DFT results

Q: What does HISS give for Mg2HgZnS4 (R3m)?
A: The bulk elastic modulus is 66 GPa.

Q: What does LDA give for ScGaAl<sub>6</sub>N<sub>8</sub> (Pm, no. 6)?
A: The calculated maximum bandgap in the neighbourhood of the Fermi energy is 3.686 eV and the calculated HOMO-LUMO gap is 3.686 eV.

Q: What does GGA-PBEsol give for the (010) surface of MgZn4Se4Te (Cm) (4.1 Å film)?
A: The surface energy is 0.33 J m-2.

Q: What does r²SCAN give for TaMnPt<sub>2</sub> (P4/mmm, no. 123)?
A: The largest atomic spin magnetic moment is 3.135 μB.